Computed values

PBEsol on HSE06 geometries predicts that Al on Zr's site next to La on Zr's site in monoclinic ZrO2 [P21/c] (charge -1, spin 1/2, about C1 symmetry, nucleus: O with 1 Al at 1.88 Å, 1 O at 2.12 Å, 1 Zr at 2.15 Å and 1 La at 2.50 Å, with the most spin) (remark: this charge is never the stable one) has an isotropic part of the ¹⁷O hyperfine tensor of -45.8 MHz, an electron–nuclear dipolar coupling constant T for ¹⁷O (A∥ = A$_{iso}$ + 2T) of -69.9 MHz, a C$_{Q}$(¹⁷O) of -6.47 MHz and a local spin population from Voronoi analysis of 0.450 electrons.
r2SCAN on HSE06 geometries predicts that the C-Mg pair ($\mathrm{C_{O}}$–$\mathrm{Mg_{Hf}}$) in monoclinic HfO$_{2}$ (charge 0, spin 1, on the O site with 3 Hf at a mean 2.08 Å, about C1 symmetry, nucleus: O with 1 C at 1.33 Å, 1 Mg at 2.15 Å and 2 Hf at 2.18 to 2.73 Å, 1.33 Å from the atom with the most spin) (remark: the ground state is unsure; in a test radical the isotropic part was over 25% off the all-electron value) has an isotropic part of the ¹⁷O hyperfine tensor of -25.1 MHz and an electron–nuclear dipolar coupling constant T for ¹⁷O (A∥ = A$_{iso}$ + 2T) of 11.9 MHz.
PBEsol on HSE06 geometries predicts that the Cl-Cl pair ($\mathrm{Cl_{O}}$–$\mathrm{Cl_{O}}$) in alpha-Al$_{2}$O$_{3}$ [R$\bar{3}$c, rhombohedral] (charge +1, spin 1/2, about C1 symmetry, nucleus: O with 4 Al at 1.84 to 1.97 Å, 2.6 Å from the atom with the most spin) (remark: this charge is never the stable one) has an isotropic part of the ¹⁷O hyperfine tensor of -129 MHz, an electron–nuclear dipolar coupling constant T for ¹⁷O (A∥ = A$_{iso}$ + 2T) of -11.0 MHz, a C$_{Q}$(¹⁷O) of 1.79 MHz and a local spin population from Voronoi analysis of 0.094 electrons.
r2SCAN on HSE06 geometries gives the Ga-S pair ($\mathrm{Ga_{Si}}$–$\mathrm{S_{O}}$) in α-quartz SiO$_{2}$ (charge +2, spin 1/2, about C1 symmetry, nucleus: O with 1 Si at 1.62 Å and 1 Ga at 1.75 Å, 2.78 Å from the atom with the most spin) (remark: in a test radical the isotropic part was over 25% off the all-electron value) an isotropic part of the ¹⁷O hyperfine tensor of -22.8 MHz and an electron–nuclear dipolar coupling constant T for ¹⁷O (A∥ = A$_{iso}$ + 2T) of -7.52 MHz.